When the gas-phase reaction [Zr(nPr)4]2 → 2 Zr(nPr)4 is calculated with ωB97M(2)//PBE0-D3(BJ) (remark: not checked against measurements), the Δ_dissH(298 K) is 84.4 kJ mol⁻¹.
We ran HSE06-D3//r2SCAN+rVV10 on H2O adsorbed on 4H-SiC(000-1), with one H on each top C atom (coverage 1.02 per nm², intact) (remark: not checked against measurements) and found that its adsorption energy, defined as E(adsorbate/surface) − E(surface) − E(free adsorbate) is -0.16 eV.
We ran r2SCAN + spin-orbit coupling + Boltzmann transport with a constant relaxation time on cubic Cu4 Mg1 Y1 [F-43m] (r²SCAN geometry) (remark: the same calculation in r2SCAN missed its lab check on Hall coefficients for a constant mean free path) and found that its 295 K ordinary Hall coeff. (low field, − for electrons, + for holes) is -1.09 ×10⁻¹⁰ m³/C.
We ran RPBE//r2SCAN+rVV10 on the reaction O-H* + Zr(NMe2)4 → O-Zr(NMe2)3* + HNMe2 (first ligand exchange) on hydroxylated β-Ga2O3(010), with 5.8 terminal OH and 5.8 bridging OH per nm² (1.37 nm² cell) (remark: not checked against measurements; other bonds change too) and found that its overall reaction energy, from separated reactants to separated products is -0.09 eV, its energy of the adsorbed products relative to the separated reactants, before desorption is 0.10 eV and its desorption energy of the gaseous product is -0.19 eV.
We ran transition-state theory on optB88-vdW//r2SCAN+rVV10 on the reaction F* + SiMe3(NMe2) → NMe2* + SiMe3F (SiMe3(NMe2) = (dimethylamino)trimethylsilane) on TiN(111), with a full layer of F in the places of the next N (0.93 nm² cell, gas at 10 Pa) (remark: r2SCAN+rVV10 missed its lab check on sticking probabilities; a higher saddle may lie on the way; a structure isn't fully relaxed) and found that its log10(r_net / s⁻¹) per site at 150 °C, competing reactions neglected is -33.6, its log10(r_net / s⁻¹) per site at 250 °C, competing reactions neglected is -27.9, its log10(r_net / s⁻¹) per site at 350 °C, competing reactions neglected is -24.0 and its log10(r_net / s⁻¹) per site at 450 °C, competing reactions neglected is -21.2.
We ran HSE on a germanium interstitial defect in anatase (TiO2) (in the most stable geometry along its diffusion pathway) (remark: not checked against measurements) and found that its relaxation volume (charge state +4, electron reservoir at the VBM) is 16.6 Å³ and its relaxation volume for q = +4, EF at the CBM is 15.7 Å³.
We ran r2SCAN + defect scattering theory on off-center N on the Au site in cubic Au [Fm-3m] and found that its residual resistivity per atomic percent in the dilute limit is 10.5 μΩ cm per at.%.
We ran r2SCAN+rVV10 on the reaction La* + 3 F* + 2 H(Me2amd)(g) → La vacancy + LaF(Me2amd)2(g) + 2 HF(g) (Me2amd = N,N'-dimethylacetamidinate) at a top La atom (originally bonded to 9 F) on LaF3(0001) (1.33 nm^2 surface supercell) (remark: this method missed its lab check on which materials etch) and found that its overall reaction energy, normalized per atom removed is 7.32 eV.
We ran PBE0-D3(BJ)//ωB97X-D3(BJ) on the polar dissociation of an isolated GeH(SiH3) molecule to GeH⁺ and SiH3⁻ by electron impact (remark: not checked against measurements) and found that its Eth (thermochemical, 0 K) is 8.93 eV.
We ran ωB97X-D3(BJ) on gaseous SiH2BrI (name: bromoiodosilane) and found that its ZPE is 0.531 eV, its lowest vibrational frequency in the harmonic approximation is 103 cm^-1 and its maximum harmonic vibrational wavenumber is 2308 cm^-1.
We ran r2SCAN+rVV10 on the reaction B-O + NH3 → B-NH2 + H-O of one molecule with one B-O bond in B-doped silica glass with B/Si = 4/15 (simulated as Si30B8O72) (for cleavage of an individual 1.37 Å B–O bond chosen for a low-lying transition state, target B bearing 3 O, departing O shared by 1 B and 1 Si, bridging angle 124°) (remark: this method missed its lab check on reaction energies; the glass is a bond-switching model) and found that its ΔE_rxn (vs. free molecule + empty glass, negative = favourable) is -0.46 eV.
We ran r²SCAN on a hydrogen interstitial defect paired with an oxygen monovacancy in cubic Y2O3 [Ia-3] (q = -1) (remark: leaves out electrons in basins with no nucleus) and found that its Bader charge of one O atom 4.5 Å from the defect center is -1.48 e, its Bader charge of one O atom 5.1 Å from the defect center is -1.47 e, its Bader charge of one Y atom 5.4 Å from the defect center is 2.20 e and its Bader charge of one Y atom 5.5 Å from the defect center is 2.21 e.
We ran RPBE//rev-vdW-DF2 on the conversion of adsorbed CHCHCHO and adsorbed oxygen into adsorbed CCHCHO and adsorbed OH on Cu(111) and found that its activation barrier from reactants adsorbed at infinite separation is 1.02 eV.
We ran ωB97M-V//PBE0-D3(BJ) on the gas-phase reaction PH2(OiPr) → PH3 + Me2CO (remark: not checked against measurements) and found that its ΔH_rxn at 298 K is 43.7 kJ mol⁻¹, its ΔG (298 K, 1 bar) is -4 kJ mol⁻¹, its ΔG (500 K, 1 bar) is -36 kJ mol⁻¹ and its ΔG (700 K, 1 bar) is -67 kJ mol⁻¹.
When the aqueous cleavage of the Si-N bond of SiF3-NHSiH3 (a cluster model of silicon nitride) by acetic acid (microsolvated by 3 extra waters, 1 mol/L etchant, associative route) is calculated with ωB97M-V/SMD//B3LYP-D4 (remark: this method missed its lab check), the Gibbs energy change from the separated reactants to the fifth transition state (Si–N bond rupture) at 25 °C is 22.1 kJ mol⁻¹ and the ΔGPC relative to isolated reactants (T = 25 °C) is -27.5 kJ mol⁻¹.
We ran DD-PBE0 on r2SCAN geometries on Mo interstitial in a-SiOCN with 11% H (charge state +2, EF at midgap, averaged over the lowest-energy site of each cell) (remark: not checked against measurements; the glass is a bond-switching model; the glass settled further in some cells; this method may prefer other sites) and found that its E_sol (ref. free Mo atom) is -0.65 eV.
When the reaction NH2* + H* → NH3(g) (recombinative desorption) at two neighbouring top atoms (Ga-NH2 and Ga-H) on otherwise hydrogen-terminated GaN(0001) surface with one substitutional magnesium atom on the nearest same-sublattice top-layer site not bonded to the reaction site (0.75 ML H coverage, 1.05 nm² surface cell) is calculated with HSE06-D3(BJ)//r2SCAN+rVV10 (remark: r2SCAN+rVV10 missed its lab check on barriers; the surface rearranged as it relaxed), the effective energy barrier including the desorption step (largest climb from any state to any later state) is 1.48 eV.
When a surface Al atom (bonded to 3 O and 2 F; 1.2 Å below the adsorbate-free surface's top heavy atom) beside reacted SiH2 (turned into FH2Si (with F from the slab, on Al)) on fluorinated α-Al2O3(0001) (15.3 bridging F/nm²) (adsorbed at an areal density of 0.73/nm²) is calculated with r2SCAN on r2SCAN+rVV10 geometries (remark: other products may be lower), the ground-state QTAIM charge of Al is 2.49 e and the QTAIM charge of Al in the presence of the core hole, including the hole's charge is 2.66 e.
We ran rev-vdW-DF2 on SiCl3N(CH3)2 adsorbed on Si-terminated Mo5Si3(110) (remark: this method missed its lab check) and found that its energy of adsorption (negative = exothermic) is -0.59 eV and its ΔEf (references: CH4(g), NH3(g), SiH4(g), HCl(g), H2(g)) is -1.68 eV.
When interstitial B in monoclinic HfO2 [P21/c] (charge +2, spin 1/2, about C1 symmetry, nucleus: B with 3 O at 1.44 to 1.48 Å and 3 Hf at 2.60 to 2.71 Å, part of the defect and with the most spin) is calculated with HSE (remark: this charge is never the stable one; in a test radical the isotropic part was over 25% off the all-electron value), the isotropic component of the boron-11 hyperfine interaction is 289 MHz and the b(¹¹B) (A∥ = a + 2b) is 29.8 MHz.
We ran r2SCAN + spin-orbit coupling on tetragonal Cs2 In3 [I4/mmm] (r²SCAN geometry) (remark: its Fermi surface is small, so slight doping could change this greatly; it has a gap, or nearly one, in some functional, so may be no metal) and found that its G/A (ballistic) across (001) is 0.00225 ×10¹⁵ S/m², its G/A (ballistic) across (100) is 0.00926 ×10¹⁵ S/m², its G/A (ballistic) across (110) is 0.00871 ×10¹⁵ S/m², its G/A (ballistic) across (101) is 0.00860 ×10¹⁵ S/m² and its G/A (ballistic) across (111) is 0.00840 ×10¹⁵ S/m².
When the fragmentation of adsorbed CH3NH2 into CH3 and NH2 adspecies on Si-terminated t-WSi2(112) is calculated with RPBE//rev-vdW-DF2 (remark: not checked against measurements), the energy of reaction with all species adsorbed separately is -1.34 eV.
We ran r2SCAN+rVV10 on the reaction H* + H* → H2(g) (recombinative desorption) at neighbouring atoms of two dimers in one row (Ge-H and Ge-H) on otherwise clean Ge(001)-2x1 strained in plane by +1.5% (periodic surface cell, 2.64 nm²) and found that its zero-point correction to the activation barrier is -0.12 eV and its ΔZPE of reaction (to separated products) is -0.13 eV.
When the gas-phase dissociation SnF4(NH3)⁻ → SnF4⁻ + NH3 is calculated with ωB97M-V//ωB97X-D3(BJ) (remark: not checked against measurements), the ΔE of dissociation at 0 K is 0.19 eV.